Calculated properties

CuAl$_{5}$S$_{8}$ thiospinel
functional: r²SCAN
bulk modulus: 98 GPa

La8GeSe3S4 (space group R-3m)
functional: r²SCAN+rVV10
bulk modulus: 78 GPa

nickel digermanide (space group Cmce)
functional: r²SCAN
bulk modulus: 124 GPa

CsKNi(CN)$_{4}$ (space group C2/c)
functional: r²SCAN
bulk modulus: 16 GPa

Mg$_{4}$Ga$_{5}$ (space group C2/m)
functional: r²SCAN
bulk modulus: 54 GPa

Nb2Se3 (space group C2/m)
functional: r²SCAN
bulk modulus: 66 GPa

Hf$_{2}$WSi$_{2}$ (space group P4/mbm)
functional: r²SCAN
bulk modulus: 191 GPa

Hf$_{2}$Rh$_{3}$Sn$_{2}$ (space group R3m)
functional: r²SCAN
bulk modulus: 170 GPa

ScMgAu$_{2}$ (space group P4/mmm)
functional: r²SCAN
bulk modulus: 96 GPa

Ca$_{3}$YB$_{24}$ (space group Cmmm)
functional: r²SCAN
bulk modulus: 162 GPa

Y$_{2}$NiCoO$_{6}$ (space group R$\bar{3}$)
functional: r²SCAN+U
bulk modulus: 182 GPa

SrNi$_{2}$Ga$_{5}$ (space group Immm)
functional: r²SCAN
bulk modulus: 80 GPa

Ti$_{4}$WCo$_{5}$ (space group P4/mmm)
functional: r²SCAN
bulk modulus: 178 GPa

La$_{3}$MgBi$_{5}$ (space group P6$_{3}$/mcm)
functional: r²SCAN+rVV10
bulk modulus: 56 GPa

Sc$_{5}$Ni$_{4}$In (space group P4/mmm)
functional: r²SCAN
bulk modulus: 103 GPa

TaNi$_{2}$Zn (space group P4/mmm)
functional: r²SCAN
bulk modulus: 193 GPa

Ba$_{2}$Cu$_{2}$AlF$_{11}$ (space group P3$_{2}$)
functional: r²SCAN
bulk modulus: 62 GPa

La$_{3}$Zn$_{9}$Ga$_{2}$ (space group Immm)
functional: r²SCAN
bulk modulus: 70 GPa

Y$_{3}$AgAl$_{3}$ (space group C2/m)
functional: r²SCAN
bulk modulus: 71 GPa

Li$_{2}$SnTeO$_{6}$ (space group Pnn2)
functional: r²SCAN
bulk modulus: 111 GPa

Y$_{4}$PdPt$_{2}$ (space group R$\bar{3}$m)
functional: r²SCAN
bulk modulus: 91 GPa

Cr$_{4}$Ga$_{2}$CN (space group P$\bar{3}$m1)
functional: r²SCAN
bulk modulus: 143 GPa

Mn$_{2}$Fe$_{4}$GeSi (space group R$\bar{3}$m)
functional: r²SCAN
bulk modulus: 144 GPa

Ba$_{2}$Sr$_{2}$Bi$_{2}$O (space group I4/mmm)
functional: r²SCAN+rVV10
bulk modulus: 40 GPa